1. RuRh<sub>5</sub>Pt<sub>2</sub> (space group I4/mmm): DFT (r2SCAN) mean Bader basin volume (Ru) 13.3 Å³, mean Bader basin volume (Rh) 13.6 Å³, mean Bader basin volume (Pt) 15.8 Å³
2. Sr<sub>2</sub>YUS<sub>6</sub> (space group P2<sub>1</sub>/c): r2SCAN+rVV10 mean Bader basin volume (Sr) 19.2 Å³, mean Bader basin volume (Y) 14.3 Å³, mean Bader basin volume (U) 18.1 Å³, mean Bader basin volume (S) 30.9 Å³
3. Sc<sub>4</sub>MnRu<sub>5</sub> (space group P4/mmm): DFT (r2SCAN) mean Bader basin volume (Sc) 9.9 Å³, mean Bader basin volume (Mn) 11.0 Å³, mean Bader basin volume (Ru) 21.3 Å³
4. Rb<sub>3</sub>CeP<sub>2</sub>S<sub>8</sub> (space group P2<sub>1</sub>): r2SCAN+rVV10 mean Bader basin volume (Rb) 27.8 Å³, mean Bader basin volume (Ce) 20.0 Å³, mean Bader basin volume (P) 9.8 Å³, mean Bader basin volume (S) 31.5 Å³
5. AgCrHfS4 (space group P2/m): DFT (r2SCAN) mean Bader basin volume (Ag) 19.1 Å³, mean Bader basin volume (Cr) 9.8 Å³, mean Bader basin volume (Hf) 11.9 Å³, mean Bader basin volume (S) 25.5 Å³
6. ScHf<sub>2</sub>Te<sub>4</sub> (space group C2/m): r2SCAN+rVV10 mean Bader basin volume (Sc) 11.9 Å³, mean Bader basin volume (Hf) 16.1 Å³, mean Bader basin volume (Te) 36.0 Å³
7. Ba<sub>2</sub>MgO<sub>2</sub>Cl<sub>2</sub> (space group I4/mmm): DFT (r2SCAN) mean Bader basin volume (Ba) 23.4 Å³, mean Bader basin volume (Mg) 5.3 Å³, mean Bader basin volume (O) 15.4 Å³, mean Bader basin volume (Cl) 29.8 Å³
8. HfMn<sub>4</sub>Sn (space group F-43m): DFT (r2SCAN) mean Bader basin volume (Hf) 15.4 Å³, mean Bader basin volume (Mn) 14.3 Å³, mean Bader basin volume (Sn) 22.0 Å³
9. Ni2Mn3Nb(PO4)6 (space group P1): r2SCAN+U mean Bader basin volume (Ni) 10.5 Å³, mean Bader basin volume (Mn) 7.7 Å³, mean Bader basin volume (Nb) 8.9 Å³, mean Bader basin volume (P) 2.8 Å³, mean Bader basin volume (O) 15.0 Å³
10. Cs<sub>2</sub>Pa<sub>3</sub>IrO<sub>12</sub> (space group C2/m): DFT (r2SCAN) mean Bader basin volume (Cs) 41.9 Å³, mean Bader basin volume (Pa) 16.0 Å³, mean Bader basin volume (Ir) 10.0 Å³, mean Bader basin volume (O) 17.0 Å³
11. Ba<sub>2</sub>NdMoO<sub>6</sub> (space group P-1): r2SCAN+U mean Bader basin volume (Ba) 23.4 Å³, mean Bader basin volume (Nd) 15.9 Å³, mean Bader basin volume (Mo) 9.3 Å³, mean Bader basin volume (O) 14.1 Å³
12. Rb<sub>5</sub>NpF<sub>9</sub> (space group Cmc2<sub>1</sub>): r2SCAN+U mean Bader basin volume (Rb) 25.2 Å³, mean Bader basin volume (Np) 15.3 Å³, mean Bader basin volume (F) 16.1 Å³
13. Ba3Pt2Zn9 (space group Immm): DFT (r2SCAN) mean Bader basin volume (Ba) 28.2 Å³, mean Bader basin volume (Pt) 27.8 Å³, mean Bader basin volume (Zn) 19.3 Å³
14. PuNi<sub>4</sub>Au (space group F-43m): DFT (r2SCAN) mean Bader basin volume (Pu) 17.3 Å³, mean Bader basin volume (Ni) 11.9 Å³, mean Bader basin volume (Au) 19.0 Å³
15. Rh6Ga5Ge (space group Cmmm): DFT (r2SCAN) mean Bader basin volume (Rh) 16.1 Å³, mean Bader basin volume (Ga) 11.0 Å³, mean Bader basin volume (Ge) 12.3 Å³
16. Y<sub>3</sub>Ru<sub>2</sub>Au (space group P4/mmm): DFT (r2SCAN) mean Bader basin volume (Y) 14.8 Å³, mean Bader basin volume (Ru) 25.8 Å³, mean Bader basin volume (Au) 28.2 Å³
17. Sr2LaCu3O7 (space group Pmmm): DFT (r2SCAN) mean Bader basin volume (Sr) 16.6 Å³, mean Bader basin volume (La) 16.9 Å³, mean Bader basin volume (Cu) 10.4 Å³, mean Bader basin volume (O) 12.5 Å³
18. Ti3FePd2Al3 (space group P-62m): DFT (r2SCAN) mean Bader basin volume (Ti) 11.0 Å³, mean Bader basin volume (Fe) 18.7 Å³, mean Bader basin volume (Pd) 23.9 Å³, mean Bader basin volume (Al) 11.8 Å³
19. Y<sub>2</sub>Pd<sub>4</sub>InSn<sub>3</sub> (space group P-4m2): DFT (r2SCAN) mean Bader basin volume (Y) 17.7 Å³, mean Bader basin volume (Pd) 22.9 Å³, mean Bader basin volume (In) 20.4 Å³, mean Bader basin volume (Sn) 22.6 Å³
20. Sr<sub>2</sub>MgIn (space group Fm-3m): DFT (r2SCAN) mean Bader basin volume (Sr) 23.3 Å³, mean Bader basin volume (Mg) 37.3 Å³, mean Bader basin volume (In) 54.0 Å³
21. Cs<sub>2</sub>BaOs<sub>3</sub>O<sub>12</sub> (space group R-3m): DFT (r2SCAN) mean Bader basin volume (Cs) 32.5 Å³, mean Bader basin volume (Ba) 23.6 Å³, mean Bader basin volume (Os) 9.6 Å³, mean Bader basin volume (O) 13.8 Å³
22. O6 Rb1 V1 W1 (space group P312): DFT (r2SCAN) mean Bader basin volume (Rb) 27.1 Å³, mean Bader basin volume (V) 6.3 Å³, mean Bader basin volume (W) 8.9 Å³, mean Bader basin volume (O) 15.5 Å³
23. C18H18N2 (space group P-1): r2SCAN+rVV10 mean Bader basin volume (C) 11.0 Å³, mean Bader basin volume (H) 6.2 Å³, mean Bader basin volume (N) 16.5 Å³
24. SrNi<sub>2</sub>S<sub>4</sub> (space group P2<sub>1</sub>/m): DFT (r2SCAN) mean Bader basin volume (Sr) 18.8 Å³, mean Bader basin volume (Ni) 13.3 Å³, mean Bader basin volume (S) 22.2 Å³